DFT results

optB88-vdW//r2SCAN+rVV10 gives H2 adsorbed on a full inhibitor layer of N,N-dimethylaniline (bound by PhNMe2 → C8H10N* + ½ H2; 1.9 per nm²) on bare Ru(0001) (1.57 nm² cell) (remark: r2SCAN+rVV10 missed its lab check on layers' densities and losses) a molecular adsorption energy (negative if bound) of -0.12 eV.